Simulation summary

r2SCAN run on ordered SnGe0.5Si1.5C (space group Pm) finished: spectral reflectance at 589 nm = 40.60 %, refractive index n (λ = 589 nm) = 4.198, imaginary refractive index (589 nm) = 1.119, refractive index n (λ = 193 nm) = 1.232, imaginary refractive index (193 nm) = 2.676
SG4 run on ordered Ga0.875Al0.125N (space group P3m1), carbon substituting for nitrogen (site 6 of 8), 4.17% C-doped (remark: doubtful) finished: calculated largest eigenvalue gap in the neighborhood of the Fermi level = 1.825 eV
r2SCAN run on ordered Hf0.5Zr0.5Mo2O8 (space group C2) finished: calculated Eg = 3.29 eV
BEEF-vdW run on Mg2GaIn3O8 (space group R3m) (remark: doubtful: it includes the strain energy of another functional's geometry) finished: formation energy = -1.95 eV/atom
MS-B86bl run on ordered PtGe0.5Sn0.5 (space group Pmmn), (100) facet, thickness t = 4.0 Å finished: electronic DOS in a window of about ±0.2 eV centered on the Fermi energy = 0.574 states/eV per atom
SevenNet-l3i5 (machine-learned potential) run on CdInGaO4 (space group Cm), H substituting for O (next to 2 Cd, 1 Ga and 1 In), 1 in 16 finished: ΔE_sub = 2.93 eV
PBEsol run on AuHf3Sb2Zr3 (space group P-62m) finished: electronic DOS in a window of about ±0.2 eV centered on the Fermi energy = 0.588 states/eV per atom, G_Hill = 66.43 GPa, E_Hill = 170.6 GPa, stiffness matrix element C11 = 224.6 GPa, stiffness matrix element C12 = 93.22 GPa, stiffness matrix element C13 = 95.92 GPa
PBEsol run on Ba5La3S8 (space group R-3m), strontium substituting for barium (site 2 of 3), substitution level 1/10 finished: ΔE_sub = -0.22 eV